Bi monomer at a close-packed step on Au(100) by transition-state theory on r2SCAN+rVV10 (remark: this method missed its lab check on barriers) → rate per path of descending the step by a hop (25 °C) 3.9e-07 s⁻¹, rate per path of descending the step by a hop (100 °C) 0.0022 s⁻¹, rate per path of descending the step by a hop (250 °C) 41 s⁻¹, rate per path of descending the step by a hop (400 °C) 9500 s⁻¹
α-quartz silicon dioxide (P3<sub>2</sub>21), defect pair of interstitial Li and a S substitutional on O, total magnetic moment 0 μB for q = +1 and 1 μB for q = 0 by HSE06 (remark: one charge is never the lowest (negative U); the pair isn't bound at some charges) → transition level above valence band (+1/0) 6.88 eV, transition level below conduction band (+1/0) 0.95 eV
2H-MoS<sub>2</sub> (P63/mmc) containing 2.3×10²¹ cm⁻³ substitutional Se_S defects (6.25% of S sites), bulk layered structure, periodically repeated neutral impurities, r2SCAN+rVV10 lattice of the pure host, spin-orbit coupling not included by r2SCAN on r2SCAN+rVV10 geometries (remark: the same calculation in HSE06 missed its lab check) → calculated change in the band gap on doping (between the host-like band edges) -0.025 eV
amorphous phase of In-Ga-Zn-O with 5:1:6 cation stoichiometry, O atom (neighbours In at 2.03 Å (which has 5 O), In at 2.08 Å (3 O), In at 2.09 Å (5 O); 2.55 Å from the defect) at an O vacancy (charge 0; the missing O was bonded to 3 In; nearest metals In at 1.5 Å, In at 2.2 Å, In at 2.6 Å, In at 3.5 Å and Zn at 3.5 Å) by r²SCAN (remark: not checked against measurements; a learned potential made the glass; includes a lasting rearrangement of the glass; with the core hole its sign may differ) → initial-state O 1s binding-energy shift (relative to its element's mean in the defect-free film) -0.18 eV, initial-state O 1s binding-energy shift (relative to the same atom without the defect) 0.50 eV